Simulation summary

When MoO2Cl2 adsorbed on a full inhibitor layer of butanethiol (bound by BuSH → C4H9S* + ½ H2; 6.1 per nm²), less one molecule per cell, on clean (0001) surface of cobalt (1.47 nm² periodic slab model) is calculated with rev-vdW-DF2//r²SCAN+rVV10 (remark: not checked against measurements), the molecular adsorption energy (negative if bound) is -1.71 eV. When RuO4 adsorbed on a full inhibitor layer of 3-hexyne (bound by hexyne → C6H9* + ½ H2; 2.8 per nm²) on clean (100)-oriented TiN surface (1.78 nm² periodic slab model) is calculated with rev-vdW-DF2//r²SCAN+rVV10 (remark: not checked against measurements; its electronic state is in doubt), the molecular adsorption energy (negative if bound) is -3.70 eV. When (cyclopentadienyl)tris(dimethylamido)hafnium adsorbed on a full inhibitor layer of trichloro(propyl)silane (bound by Si(nPr)Cl3 + H* → SiC3H7Cl2* + HCl; 2.5 per nm²), less one molecule per cell, on amorphous HfO2 with 6.7 OH/nm² (1.19 nm² periodic slab model) is calculated with optB88-vdW//r²SCAN+rVV10 (remark: not checked against measurements; one patch of a glass that a learned potential made), the molecular adsorption energy (negative if bound) is -1.41 eV. When (1-ethyl-1,4-cyclohexadiene)(ethylbenzene)ruthenium adsorbed on amorphous WO3 slab with a surface OH density of 4.1 per nm², modeling the native oxide on tungsten (1.46 nm² periodic slab model) is calculated with optB88-vdW//r²SCAN+rVV10 (remark: not checked against measurements; an electron probably moves on adsorption; crowded by its periodic images; may be too low, as electrons probably enter the slab's coarsely sampled conduction band; one patch of a glass that a learned potential made; the adsorbed molecule is an ion), the molecular adsorption energy (negative if bound) is -1.48 eV. We ran optB88-vdW//r²SCAN+rVV10 on MoO2Cl2 adsorbed on a full inhibitor layer of pinacolborane (bound by HBpin + H* → BC6H12O2* + H2; 2.8 per nm²), less one molecule per cell, on amorphous SiO2 with 4.1 OH per nm² (1.45 nm² cell) (remark: not checked against measurements; one patch of a glass that a learned potential made; the slab has a lower form) and found that its molecular adsorption energy (negative if bound) is -0.78 eV. When MoO2Cl2 adsorbed on a full inhibitor layer of (dimethylamino)trimethylsilane (bound by SiMe3(NMe2) + H* → SiC3H9* + C2H7N; 3.4 per nm²), less one molecule per cell, on amorphous InGaZnO4 with 6.9 OH/nm² (1.16 nm² periodic slab model) is calculated with rev-vdW-DF2//r²SCAN+rVV10 (remark: not checked against measurements; one patch of a glass that a learned potential made; the slab has a lower form), the molecular adsorption energy (negative if bound) is -1.10 eV. When H2O adsorbed on a full inhibitor layer of acetic acid (bound by AcOH → C2H3O2* + ½ H2; 6.7 per nm²) on clean (111) surface of copper (1.48 nm² periodic slab model) is calculated with optB88-vdW//r²SCAN+rVV10 (remark: r2SCAN+rVV10 missed its lab check on layers' densities and losses; includes a rearrangement of the surface), the molecular adsorption energy (negative if bound) is -0.30 eV. We ran ωB97M-V//r²SCAN+rVV10 on (dimethylamino)trimethylsilane adsorbed on amorphous Ta2O5 with 4.7 OH/nm² (1.27 nm² periodic slab model) (remark: not checked against measurements; one patch of a glass that a learned potential made; the slab has a lower form) and found that its molecular adsorption energy (negative if bound) is -1.49 eV.